ωB97M-V/SMD//B3LYP-D4 run on aqueous-phase Si–N bond cleavage by H2O in the silicon nitride model cluster Si(OH)3-NH2, model with 6 extra explicit waters, reacting associatively in pure water (remark: this method missed its lab check; in ωB97M-V/SMD it lies below a neighboring minimum, so is no barrier from that side) finished: Gibbs energy of the second transition state relative to the separated reactants (H transfer, 25 °C) = 46.8 kJ/mol, Gibbs energy of the third transition state relative to the separated reactants (2 H transfers, 25 °C) = 45.9 kJ/mol
PBE0-D3(BJ)/SMD//B3LYP-D4 run on Si–N bond rupture upon HF attack on the silicon nitride model compound Si(NHSiH3)2F-NHSiH3 in aqueous media, plus 3 explicit H2O, etchant conc. 1 M, proceeding associatively (remark: this method missed its lab check; in ωB97M-V/SMD it lies below a neighboring minimum, so is no barrier from that side) finished: Gibbs energy of the second transition state relative to the separated reactants (H transfer, 25 °C) = 27.1 kJ/mol